Simulation summary

When the (11-20) surface of CsRb4I5 [R-3m] (10.4 Å film) is calculated with DFT (r2SCAN), the calculated band gap is 4.11 eV.

We ran r2SCAN+SOC on a neutral sulfur-site vacancy (V_S) (site 1 of 3) in Hf4MgS8 [C2/m] (cell size N_atoms = 26) and found that its density of states within about 0.4 eV of the Fermi level is 0.377 states/eV per atom.

When the (11-20) Zn2Cd3SSe4 surface [R3m] (film 4.1 angstroms in thickness) is calculated with hybrid DFT (HSE06), the calculated band gap is 3.00 eV.

When Cu2NiBa [R3m] is calculated with r2SCAN+rVV10, the density of states within about 0.4 eV of the Fermi level is 0.558 states/eV per atom.

When CuUAs2 [P4/nmm] is calculated with DFT (PBEsol), the calculated band gap is 0.00 eV.

We ran SG4 on the (010) surface of Ga5NPAs3 [Cm] (3.8 Å film) (remark: doubtful: it includes the strain energy of another functional's geometry) and found that its surface energy is 0.50 J/m2.

We ran DFT (r2SCAN) on neutral interstitial nitrogen (N_i) in Y8Ca [I4/mmm] (cell size N_atoms = 27) and found that its density of states within about 0.4 eV of the Fermi level is 1.540 states/eV per atom.

When a (110) film of LaIn (about 14 Å thick, with Ag for the outermost In) is calculated with AM05, the work function is 2.33 eV.

We ran SevenNet-l3i5 (machine-learned potential) on CsK3Sc2In2O8 [C2/m] and found that its volume is 15.3 Å³/atom.

We ran DFT (PBEsol) on Cu6Ni4Rh3Co [Pm] and found that its mean distance from Co to its 12 nearest neighbours is 2.539 Å and its mean distance from Rh to its 12 nearest neighbours is 2.565 Å.

When a cobalt dopant on a germanium site (Co_Ge) in alpha-PbO2-type germanium oxide (1 in every 8 substituted) is calculated with DFT (PBEsol), the net spin moment of the cell is 1 μB and the largest spin moment on one atom is 0.618 μB.

When neutral interstitial gallium (Ga_i) in GaCo2Ge2 [P-3m1] (cell size N_atoms = 30) is calculated with DFT (LDA), the density of states within about 0.4 eV of the Fermi level is 0.387 states/eV per atom.

When SrMn2Ge2 [Fmmm] is calculated with PBEsol+DMFT, the largest lasting moment of a d shell in the paramagnet is 3.438 μB and the largest instantaneous moment of a d shell is 3.606 μB.

When Cd substituting for Ta (site 2 of 2) in 4Hb-TaS2 [P63/mmc] (1 in 12) is calculated with r2SCAN+SOC, the density of states within about 0.4 eV of the Fermi level is 0.447 states/eV per atom.

When double perovskite IrZnLa2O6 is calculated with DFT (r2SCAN), the net moment is 0.10 μB/atom.

When a tantalum dopant on a tungsten site (Ta_W) (site 2 of 2) in W2Nb2S7Te [P3m1] (1 in every 6 substituted) is calculated with r2SCAN+D3(BJ), the lattice constant a is 3.294 Å, the lattice constant c is 24.97 Å, the mean distance from the doped site to its 6 nearest neighbours is 2.463 Å and the change in volume per atom is 0.565 %.

When a neutral Ni-on-Cu antisite in Co2NiCu [P3m1] (36-atom cell, from the pure elements) is calculated with DFT (r2SCAN), the defect formation energy is -0.10 eV.

We ran DFT (r2SCAN) on a neutral P-on-Se antisite in La3PSe2 [Immm] (30-atom cell) and found that its density of states within about 0.4 eV of the Fermi level is 0.431 states/eV per atom.

When ZnSnSeTe [P63mc] is calculated with optB86b-vdW+U (remark: doubtful), the mean electron mass is 0.48 m_e.

We ran hybrid DFT (HSE06) on a cadmium dopant on a gold site (Cd_Au) in Au4KFrP2 [I-4m2] (1 in every 16 substituted) and found that its calculated widest gap near the Fermi level is 1.162 eV and its calculated gap between filled and empty levels is 0.000 eV.

When a gold dopant on a silver site (Au_Ag) (next to 10 Ag and 2 Pd) in Ag7Pd2 [P-31m] (1 in every 21 substituted) is calculated with PET-OMat-S (machine-learned potential), the substitution energy is -0.19 eV.

We ran DFT (PBEsol) on a barium dopant on a calcium site (Ba_Ca) in ilmenite-type calcium tin oxide (1 in every 6 substituted) (remark: doubtful: two programs disagree under PBEsol) and found that its substitution energy is 0.83 eV.

When MgMn4ZnSe6 [Amm2] is calculated with DFT (r2SCAN), the mean distance from Zn to its 5 nearest neighbours is 2.619 Å.

We ran M06-SX on a sulfur dopant on an oxygen site (S_O) (site 2 of 2) in chromium dioxide [Pnma] (6.25% S-doped) and found that its net spin moment of the cell is 16 μB and its largest spin moment on one atom is 2.658 μB.

We ran DFT (PBEsol) on a chromium dopant on a manganese site (Cr_Mn) in a sheet of Mn3VTe8 (1 in every 9 substituted) and found that its work function is 4.64 eV.

When a neutral gold-site vacancy (V_Au) (site 1 of 2) in Au3Nb13 [Pmmm] (cell size N_atoms = 32) is calculated with DFT (PBEsol), the mean outward shift of the defect site's first shell of neighbours is -0.070 Å and the largest shift of a host atom is 0.101 Å.

When the (0 1 0) Sc3P2 surface [Pnma] (film 3.7 angstroms in thickness) is calculated with WC (remark: doubtful: it includes the strain energy of another functional's geometry), the surface energy is 1.78 J/m2.

When the (0 0 1) Zn5CuHf6 surface [Immm] (film 6.9 angstroms in thickness) is calculated with HSE03 (remark: doubtful: it includes the strain energy of another functional's geometry), the surface energy is 1.84 J/m2.

When SnSi3 [P3m1] is calculated with HISS, the density of states within about 0.4 eV of the Fermi level is 0.032 states/eV per atom.

When Pb substituting for Al in ScInAlN3 [P2/m] (1 in 4) is calculated with DFT (r2SCAN), the lattice constant a is 5.537 Å, the lattice constant b is 3.229 Å, the lattice constant c is 7.799 Å, the mean distance from the doped site to its 6 nearest neighbours is 2.403 Å and the change in volume per atom is 7.095 %.

When an yttrium dopant on a scandium site (Y_Sc) in InScTe3 [Cc] (1 in every 6 substituted) is calculated with DFT (PBEsol), the calculated widest gap near the Fermi level is 0.393 eV and the calculated gap between filled and empty levels is 0.393 eV.

In the lab, Na2Ti6O13 (C2/m) shows a band gap of 3.5 eV (powder). We ran PBE0 on sodium hexatitanate [P-1] and found that its calculated widest gap near the Fermi level is 5.403 eV and its calculated gap between filled and empty levels is 5.403 eV.